Calculated properties

Crystal, Symmetry, Case, Method, Remark, Result
CaIrZnSn, "C2/m, no. 12", -, r2SCAN, -, Ca-3d N(E_F) per eV per Ca atom 0.34; Ir-5d N(E_F) per eV per Ir atom 0.48; Zn-3d N(E_F) per eV per Zn atom 0.015; Sn-5s N(E_F) per eV per Sn atom 0.056; Sn-5p N(E_F) per eV per Sn atom 0.51
BaAu2SiTe4, "I-42m, no. 121", -, r²SCAN+rVV10, -, mean Bader charge on barium atoms 1.43 e; mean Bader charge on gold atoms -0.22 e; mean Bader charge on silicon atoms 0.87 e; mean Bader charge on tellurium atoms -0.47 e
Dy4RhIn, "F-43m, no. 216", -, r2SCAN, -, zz component of the Rh electric-field-gradient tensor in its principal axis system 10.6 ×10²¹ V/m²; asymmetry parameter of the electric field gradient at Rh 0.00; zz component of the In electric-field-gradient tensor in its principal axis system 10.5 ×10²¹ V/m²; asymmetry parameter of the electric field gradient at In 0.00; magnitude of e²qQ/h at the In site 197 MHz; highest ν_NQR(In) 32.8 MHz
KAgPb2, "Cmcm, no. 63", -, r2SCAN, -, mean Bader charge on potassium atoms 0.75 e; mean Bader charge on silver atoms -0.39 e; mean Bader charge on lead atoms -0.18 e
L21 Rh2HfIn, -, -, r²SCAN+SOC, -, spin magnetization μ₀M 0.09 T
BiCrHfO6, "P4_2nm, no. 102", -, r²SCAN+SOC, -, orbital contribution to the Cr magnetic moment with spins oriented along the c axis -0.031 Bohr magnetons; orbital magnetic moment of chromium with spins along the a axis -0.035 Bohr magnetons
Sr14Sn3As12, "R3, no. 146", -, r²SCAN+rVV10, -, mean Bader charge on strontium atoms 1.40 e; mean Bader charge on tin atoms 0.34 e; mean Bader charge on arsenic atoms -1.72 e
LaPdAuSn, P-6m2, -, HSE06, -, calculated VBM–CBM gap 0.0 eV
Ir12In2Si7, "P-6, no. 174", -, r2SCAN, -, number of electrons in occupied 5d states per Ir atom 8.1; Ir 5d-band center vs. E_F (occupied states) -3.32 eV; number of electrons in occupied 5s states per In atom 1.1; In 5s-band center vs. E_F (occupied states) -5.88 eV; number of electrons in occupied 5p states per In atom 1.9; In 5p-band center vs. E_F (occupied states) -4.70 eV
Cs2TcI5Cl, "I4mm, no. 107", -, r²SCAN+rVV10, -, Tc-projected spin moment magnitude from a calculation with spin-orbit coupling 2.09 Bohr magnetons
RbFe2S3, "Cmcm, no. 63", -, r2SCAN, -, net spin moment 0.0 Bohr magnetons per atom
InGa2Sn3, "Pn-3m, no. 224", -, r2SCAN, elastically unstable, D_calc 6.39 g cm⁻³
K2SrBe2F8, "R-3m, no. 166", -, r2SCAN, -, zz component of the K electric-field-gradient tensor in its principal axis system -1.64 ×10²¹ V/m²; asymmetry parameter of the electric field gradient at K 0.00; magnitude of e²qQ/h at the K site 2.40 MHz; highest ν_NQR(K) 1.20 MHz; zz component of the Sr electric-field-gradient tensor in its principal axis system -10.0 ×10²¹ V/m²; asymmetry parameter of the electric field gradient at Sr 0.00
Cs3Li2ScBr8, "P-3m1, no. 164", -, r²SCAN+rVV10 shifted to the HSE06 gap, -, absorption threshold for vertical transitions at α = 1 μm⁻¹ 3.64 eV; calculated offset of the absorption onset above the band gap 0.11 eV; absorption threshold for vertical transitions at α = 10 μm⁻¹ 4.75 eV; direct-transition absorption coefficient α(589 nm) 0.00 per μm; ideal solar conversion efficiency of a 0.5 micron thick PV cell without phonon-assisted absorption 0.5 %
Pt2Au7, P-62m, -, r2SCAN, -, mean imaginary dielectric constant ε₂ due to interband transitions at wavelengths of 800 to 2500 nm 32
Y6MgSn2S14, P3, 119Sn Mössbauer spectrum, r2SCAN, -, site-averaged isomer shift δ_IS (CaSnO3 or SnO2 reference) 1.36 mm/s
C14H11ClN2OS, "P-1, no. 2", -, r²SCAN+rVV10, -, hole mass m_h at 2 degrees from [110] 2.1 mₑ; hole effective mass at 12° from the c* axis 26 mₑ
iron(II) titanate, "Cc, no. 9", -, r²SCAN+U, -, mean Fe spin magnetic moment including the spin polarization it induces 4 Bohr magnetons
ThCr2Si2-type SmCo2Si2, -, -, r2SCAN, -, interband ε_2 at 0.5 eV 49; interband ε_2 at 0.75 eV 40; interband ε_2 at 1 eV 26; interband ε_2 at 1.25 eV 18; interband ε_2 at 1.5 eV 16; interband ε_2 at 2 eV 12
CoF2·2H2O, "P-1, no. 2", -, r²SCAN+U+rVV10, -, distance between the nearest oxygen and hydrogen atoms 0.98 Å; distance between the nearest hydrogen and fluorine atoms 1.68 Å; distance between the nearest cobalt and oxygen atoms 2.03 Å
LiBiNpS4, "Imma, no. 74", -, r²SCAN+rVV10, -, electron effective mass m_n* (density of states) 8.9 mₑ; effective density of states in the conduction band at 300 K 6.6e+20 per cm³; energy offset of the next same-spin conduction band 0.00 eV; effective hole mass 0.78 mₑ; hole DOS mass m_dh 0.80 mₑ; hole effective density of states (Nv) at 300 K 1.8e+19 per cm³
NbWS4, "Pm, no. 6", -, r²SCAN+rVV10, -, DOS at the Fermi level 0.36 per eV per atom
C8H14O4, "P1, no. 1", -, r²SCAN+rVV10, -, energy spacing of the two uppermost valence bands 0.08 eV
Ag6Al, "I4/mmm, no. 139", -, r2SCAN, -, number of electrons in occupied 4d states per Ag atom 9.9; Ag 4d-band center vs. E_F (occupied states) -4.99 eV; number of electrons in occupied 3p states per Al atom 2.6; Al 3p-band center vs. E_F (occupied states) -4.03 eV
LiSrPuCl6, "P-31c, no. 163", -, HSE06, -, calculated VBM–CBM gap 3.7 eV
BiFeSbO6, "P-3, no. 147", -, r²SCAN+U, -, zz component of the Fe electric-field-gradient tensor in its principal axis system 3.50 ×10²¹ V/m²; asymmetry parameter of the electric field gradient at Fe 0.00; zz component of the Sb electric-field-gradient tensor in its principal axis system 5.23 ×10²¹ V/m²; asymmetry parameter of the electric field gradient at Sb 0.00; magnitude of e²qQ/h at the Sb site 68.7 MHz; highest ν_NQR(Sb) 20.6 MHz
MgMnPt2, Cmmm, -, r2SCAN, -, atomic volume 15 A^3/atom
Li6MgBr2Cl6, "Fm-3m, no. 225", -, r2SCAN, -, atomic volume 19 A^3/atom
Sc2RhAl3, P63/mmc, -, r2SCAN, -, R(450 nm) 43 %; R(550 nm) 54 %; R(633 nm) 58 %; R(650 nm) 57 %
LiGaUCl6, "P-31c, no. 163", -, r²SCAN+U, -, average electron effective mass 25.00 mₑ
orthorhombic nickel arsenate, -, -, r²SCAN+U, -, number of electrons in occupied 2p states per O atom 5.1; normalized first moment of the occupied O 2p projected density of states about the VBM -3.24 eV
Sc4TcTl3, P4/mmm, -, r2SCAN, -, Re(ε) at 633 nm 5.4; imaginary permittivity ε″ at 633 nm 22